monoclinic HfO2 (No. 14), Al_{Hf}-Si_{Hf} complex, charge state -1, C1 symmetry | r2SCAN | mean separation of the defect's silicon atom from 4 neighbouring oxygen atoms: 1.661 Å | total spin magnetic moment: 0 μB
monoclinic ZrO2, Nb_{Zr}-Si_{Zr} complex, charge state -1, C1 symmetry | HSE06 at r2SCAN's lattice | mean separation of the defect's silicon atom from 4 neighbouring oxygen atoms: 1.668 Å
InGaZnO4 (No. 10), Si_{Ga}-O_{i} complex, Ga/Zn row ordering, q = -1, point group C1 | RPBE at r2SCAN's lattice | mean separation of the defect's silicon atom from 4 neighbouring oxygen atoms: 1.699 Å | 2nd shortest O–Si bond length at the defect: 1.699 Å